Calculated properties

[SG4] cubic strontium lanthanum gold germanide (SrLaAuGe) in F-43m, silicon-for-germanium substitution (Si_Ge), 1 in every 8 substituted: average DOS within approximately ±0.4 eV of the Fermi level = 0.348 states/eV per atom
[r²SCAN] tetragonal Ti-Pd compound TiPd in P4/mmm: average DOS within approximately ±0.4 eV of the Fermi level = 1.129 states/eV per atom